Computed values

According to HSE06 hybrid DFT, P substituting for S (next to 3 Pt) in a sheet of VPt3S2Se6 (1 in 6) has a calculated widest band gap in the vicinity of the Fermi level of 0.553 eV, a calculated ε(lowest unoccupied) − ε(highest occupied) of 0.553 eV, a M_tot per cell of 2 μB and a largest local magnetic moment (spin contribution) of 1.283 μB.
According to HSE06 hybrid DFT, MgAl2Se2Te2 (space group C2) has a calculated bandgap of 2.80 eV.
According to MACE-MPA-0 (machine-learned potential), a Cd dopant on a Ti site in rhombohedral barium metatitanate (space group R3m) (sublattice concentration 1/7) has a substitutional energy of 8.35 eV.
According to optB88-vdW, a Zr dopant on a Nb site in Ti2NbB4 (space group Immm) (sublattice concentration 1/5) has a DOS within ~0.4 eV of EF of 0.343 states/eV per atom.